Simulation summary

| formula | symmetry | system | theory | remark | result |
|---|---|---|---|---|---|
| Ga₂ZnCo₃ | P4/mmm | (110) surface, Ga2ZnCo3 termination above Ga2ZnCo3 | DFT-r2SCAN | - | work function Φ 4.53 eV |
| bixbyite In2O3 | Ia-3 | Ge on In's site next to Mg on In's site | DFT-HSE06 | shallow levels aren't counted | highest thermodynamically stable charge state 1 e; lowest stable net charge 0 e |